First-principles data

Within PBEsol, intermetallic Ti₃Ru₈Al (#160) is found to have a DOS within ~0.4 eV of EF of 1.108 states/eV per atom.

Within r2SCAN, intermetallic Th₅Bi₃ (#193) is found to have a DOS within ~0.4 eV of EF of 1.120 states/eV per atom.

intermetallic NbSn₂ (#70) ([010] axis strained uniaxially by +1%) was studied in r2SCAN, where its DOS within ~0.4 eV of EF equals 0.473 states/eV per atom.

Within PBEsol, TaSiCSn (P3m1) (at 10 GPa) is found to have a DOS within ~0.4 eV of EF of 0.670 states/eV per atom.

the niobium tungsten molybdenum selenide Nb₂WMoSe₈ (#25) ([001] axis strained uniaxially by -1.5%) was studied in PBE+D3(BJ) (remark: doubtful: the average over energy may be far from the value at the Fermi level itself, and can even change the other way), where its DOS within ~0.4 eV of EF equals 0.479 states/eV per atom.

Within PBEsol, W₂GeSiO₈ (#47) is found to have a DOS within ~0.4 eV of EF of 0.296 states/eV per atom.

Within PBEsol, Hf4ZrW3C8 (Cm) (-2.4% biaxial strain in the (001) plane) is found to have a DOS within ~0.4 eV of EF of 0.262 states/eV per atom and a mean in-plane stress (negative in compression) of -15.77 GPa.

Within PBE, NiPt₇GeSi₇ (#6) ([010] axis strained uniaxially by -2.4%) is found to have a DOS within ~0.4 eV of EF of 0.286 states/eV per atom, an E(ε) − E(0) of 3.808 meV atom⁻¹ and a σ (uniaxial, tension positive) of -3.124 GPa.

Ni3O4 (Fd-3m) was studied in PBE, where its DOS within ~0.4 eV of EF equals 0.618 states/eV per atom.

C14 Zn₂Ti (#194) was studied in PW91 (remark: doubtful), where its DOS within ~0.4 eV of EF equals 1.104 states/eV per atom.

AlHf₆SiC₄ (#187) (lattice parameters set to Ti₆AlSiC₄ values) was studied in PBE, where its DOS within ~0.4 eV of EF equals 0.259 states/eV per atom.

Within LAK, VCo2NiSi2 (P21/m) (-0.5% uniaxial strain along [001]) is found to have a DOS within ~0.4 eV of EF of 0.751 states/eV per atom.